DFT results

| Compound | Space group | Case | Functional | Remark | Result | measured |
|---|---|---|---|---|---|---|
| Ga6PAs4Sb | Pmm2, no. 25 | substitutional Te on the As site (site 3 of 4), 1 in 8 | DFT (PBEsol) | - | calculated HOMO-LUMO energy gap ΔE_HL 0.000 eV | - |
| (10-10) Hf2Mn3Ge surface | P63/mmc, no. 194 | 12.8 Å film | hybrid DFT (HSE06) | - | density of states N(E) averaged over approximately E_F ± 0.2 eV 0.513 states/eV per atom; spin polarization near E_F -28.90 %; maximum local spin moment 4.122 μ_B | - |
| Hf4C3Ge | P63/mmc | neutral Hf vacancy (3-fold site), 48-atom cell | DFT (r2SCAN) | - | density of states N(E) averaged over approximately E_F ± 0.4 eV 0.189 states/eV per atom | - |
| MoVC2 | - | thin (10-10)-oriented layer, about 10 Å thick | HISS | - | density of states N(E) averaged over approximately E_F ± 0.2 eV 0.390 states/eV per atom | - |
| (001) Ba2Mg2ScBi4 surface | C2/m, no. 12 | 7.2 Å film | hybrid DFT (HSE06) | doubtful | density of states N(E) averaged over approximately E_F ± 0.2 eV 0.425 states/eV per atom | - |
| Sc2Se3 (scandium sesquiselenide) | Fddd, no. 70 | (010) surface, 8.0 Å film | DFT (PBEsol) | - | conduction band minimum below the vacuum level 4.52 eV | - |
| Ti6Ni7 | R-3m | - | PET-OMat-S (machine-learned potential) | - | bulk modulus B 156 GPa | - |
| NbPd14Zn | P4/mmm, no. 123 | neutral Pd vacancy (site 3 of 5), 32-atom cell, from the pure elements | optB88-vdW | doubtful: it includes the strain energy of another functional's geometry | defect formation enthalpy ΔH_f 1.42 eV | - |
| Ca2LaGa6 | P6/mmm, no. 191 | - | DFT (PBEsol) | - | bulk modulus B 58 GPa | - |
| β-TaNO | P21/c, no. 14 | substitutional Lu on the Ta site, 25% Lu | hybrid DFT (HSE06) | doubtful: the moment doesn't fit the electron count, so bands are partly filled on this k-mesh | calculated width of the largest electronic gap close to E_F 0.683 eV; calculated HOMO-LUMO energy gap ΔE_HL 0.000 eV; net spin magnetization integrated over the cell 0.667 μ_B; maximum local spin moment 0.245 μ_B | undoped TaNO (P21/c): band gap 2.4 eV |
| PbCd5S6 | Pm, no. 6 | substitutional P on the S site (site 1 of 6), 1 in 12 | DFT (r2SCAN) | - | maximum local spin moment 0.141 μ_B | - |
| Ru2FeAl | R-3m, no. 166 | substitutional Au on the Ru site, 1 in 16 | DFT (r2SCAN) | doubtful: it includes the strain energy of another functional's geometry | energy of substitution 0.52 eV | - |
| Fe7Co | P4/mmm, no. 123 | substitutional Ru on the Fe site (site 1 of 4), 1 in 28 | DFT (r2SCAN) | - | density of states N(E) averaged over approximately E_F ± 0.4 eV 0.622 states/eV per atom; spin polarization near E_F -27.36 %; net spin magnetization integrated over the cell 77.29 μ_B; maximum local spin moment 2.679 μ_B | - |
| Ba2GeTe5 | Cm, no. 8 | neutral Te self-interstitial, 32-atom cell | DFT (r2SCAN) | - | density of states N(E) averaged over approximately E_F ± 0.4 eV 0.168 states/eV per atom | - |
| MgPtPdAu | Pmmm | - | DFT (PBEsol) | - | density of states N(E) averaged over approximately E_F ± 0.4 eV 0.613 states/eV per atom | - |
| (101) ordered Ge0.8Si0.2 surface | I41/amd, no. 141 | 11.8 Å film, hydrogen-capped | HISS | - | conduction band minimum below the vacuum level 3.11 eV | - |
| ordered Sn0.5Ge0.5Se2 | C2/c, no. 15 | - | N12 | doubtful: the gap is so narrow that the bands may be inverted | direction-averaged hole mass m_h (harmonic mean) 0.411 m₀ | - |
| (001) Ta2Ti3C5 surface | Immm, no. 71 | 7.7 Å film | hybrid DFT (HSE06) | - | density of states N(E) averaged over approximately E_F ± 0.2 eV 0.266 states/eV per atom | - |
| TbCuSi | P63/mmc, no. 194 | neutral Tb vacancy, 24-atom cell | DFT (PBEsol) | - | density of states N(E) averaged over approximately E_F ± 0.4 eV 2.219 states/eV per atom; spin polarization near E_F -78.26 %; net spin magnetization integrated over the cell 42.99 μ_B; maximum local spin moment 5.973 μ_B | - |
| La2Pd2Si3Ge | Amm2 | - | DFT (r2SCAN) | - | density of states N(E) averaged over approximately E_F ± 0.4 eV 0.365 states/eV per atom; mixing energy relative to LaPdGe2 and LaPdSi2 in the Cmcm structure -11.08 meV atom⁻¹ | - |
| Ag2CoSn3Se8 | R-3m, no. 166 | neutral Se vacancy (next to 1 Ag and 3 Sn), 28-atom cell | DFT (r2SCAN) | - | density of states N(E) averaged over approximately E_F ± 0.4 eV 0.231 states/eV per atom; spin polarization near E_F 51.63 %; net spin magnetization integrated over the cell 1.866 μ_B; maximum local spin moment 1.367 μ_B | - |
| Y2Co3Rh | R-3m, no. 166 | - | DFT (LDA) | not the ground state | density of states N(E) averaged over approximately E_F ± 0.4 eV 1.292 states/eV per atom; maximum local spin moment 0.000 μ_B | - |
| Ag6Cu | R-3m, no. 166 | - | DFT (r2SCAN) | - | E_form 0.05 eV atom⁻¹ | - |
| (100) ZrNi5B2 surface | Immm, no. 71 | 5.1 Å film | DFT (PBEsol) | - | calculated energy gap 0.00 eV | - |
| RbLi2InCl6 | R-3, no. 148 | neutral In self-interstitial, 30-atom cell | DFT (r2SCAN) | - | net spin magnetization integrated over the cell 1 μ_B; maximum local spin moment 0.365 μ_B | - |
| Ti2PdS6 | P-1, no. 2 | 2D slab, 3 layers | HSE12 | - | conduction band minimum below the vacuum level 5.02 eV | - |
| Sc3Ga | - | thin (10-10)-oriented layer, about 11 Å thick, with Fe for the outermost Sc | DFT (PBEsol) | - | vacuum work function 4.04 eV | - |
| Y10Sn3As3 | P-62m, no. 189 | neutral O interstitial, 32-atom cell, from the pure elements | r²SCAN+D3(BJ) | - | defect formation enthalpy ΔH_f -6.05 eV | - |
| Mg4PtSi2 | R-3m | (11-20) surface, 8.8 Å film | MVS | - | density of states N(E) averaged over approximately E_F ± 0.2 eV 0.419 states/eV per atom | - |
| NbMnIrAl | F-43m | (110) surface, 4.3 Å film | hybrid DFT (HSE06) | - | density of states N(E) averaged over approximately E_F ± 0.2 eV 0.363 states/eV per atom; spin polarization near E_F 44.74 %; maximum local spin moment 3.825 μ_B | - |
| GeBiSbTe4 | Pm, no. 6 | 2D slab, 1 layer | MS1 | - | calculated energy gap 0.41 eV | bulk GeBiSbTe4 (trigonal, R-3m): band gap 0.2 eV |
| Sc2CF2 | P-3m1, no. 164 | 2D slab, 1 layer | HSE06+D3 | - | calculated lowest direct band-gap energy E_dir 2.425 eV | - |